First-principles data

- tetragonal YAg₃Sb₂ in P4/nmm, tetragonal: r²SCAN+rVV10 formation energy -0.47 eV/atom
- tetragonal TbFe₄Ge₂ in P4₂/mnm, tetragonal: DFT-r2SCAN formation energy -0.28 eV/atom
- triclinic BiIn₃Te₆ in P1̄, triclinic: r²SCAN+rVV10 formation energy -0.37 eV/atom
- monoclinic Cu₃SiTe in P2₁, monoclinic: r²SCAN+rVV10 formation energy -0.03 eV/atom
- orthorhombic GdSI in Pmmn, orthorhombic: r²SCAN+rVV10 formation energy -2.03 eV/atom
- orthorhombic LaAlSiS₅ in Pbca, orthorhombic: r²SCAN+rVV10 formation energy -1.50 eV/atom
- monoclinic AgBi₂SbO₆ in Pm, monoclinic: r²SCAN+rVV10 formation energy -1.30 eV/atom
- BaFe2GeSe6 in P4212: r²SCAN+rVV10 formation energy -0.77 eV/atom
- ScNi2Al2Si in P6/mmm: DFT-r2SCAN formation energy -0.66 eV/atom
- tetragonal CuSi₂ in I4̄m2, tetragonal: DFT-r2SCAN formation energy 0.04 eV/atom
- monoclinic ordered Ba₀.₅Ca₀.₅S in C2/m, monoclinic: DFT-r2SCAN formation energy -2.37 eV/atom
- monoclinic NiHfSe₄ in P2, monoclinic, spin-paired calculation: r²SCAN+rVV10 formation energy -0.89 eV/atom
- Be3In2O4 in Pca21: DFT-r2SCAN formation energy -2.27 eV/atom
- trigonal FeAlSb in P3m1, trigonal: r²SCAN+rVV10 formation energy -0.08 eV/atom
- rhombohedral InTi₄N₃ in R3̄m, rhombohedral: DFT-r2SCAN formation energy -1.57 eV/atom
- Fe4SiAs3 in P63/mmc: DFT-r2SCAN formation energy -0.05 eV/atom
- monoclinic ordered In₀.₅Ga₀.₅VO₃ in C2/m, monoclinic: r²SCAN+U formation energy -2.26 eV/atom
- orthorhombic BaYO(BO₃) in Ama2, orthorhombic: DFT-r2SCAN formation energy -3.32 eV/atom
- rhombohedral Mo₃S₄ in R3̄, rhombohedral: DFT-r2SCAN formation energy -0.79 eV/atom
- YInN2 in P3m1: DFT-r2SCAN formation energy -1.00 eV/atom
- orthorhombic CrNiC in Pmm2, orthorhombic: DFT-r2SCAN formation energy 0.11 eV/atom
- Sr4CuO5 in Immm: DFT-r2SCAN formation energy -2.57 eV/atom
- MgWMo2Se6 in P-1: r²SCAN+rVV10 formation energy -0.73 eV/atom
- orthorhombic Y₂Cr₂S₅ in Pna2₁, orthorhombic: r²SCAN+rVV10 formation energy -1.73 eV/atom